{"formula": "SiO₂(101) (α-cristobalite, single SiOH: 4.9 nm⁻²)", "case": "O atom (in C4H10GaO3; bonded to 2 O) of the adsorbed product of the step O-GaEt2* + O3 → O-GaEt(CH2CH2-OOOH)* (earlier: GaEt3 binds at O-H and loses Et as C2H6), adsorbed at an areal density of 0.61/nm²", "xc": "PBEsol ΔSCF on r2SCAN+rVV10 geometries", "remark": "its lab check passed, but had no case like this; the product may have lower forms; less sure, as electrons probably drifted into a level that the hole pulls down", "binding energy E_b of the oxygen 1s level with respect to the vacuum level of the surface without adsorbates (calibrated to one measured line) [eV]": 540.45, "O 1s chemical shift referenced to the substrate's own O 1s line [eV]": 2.51}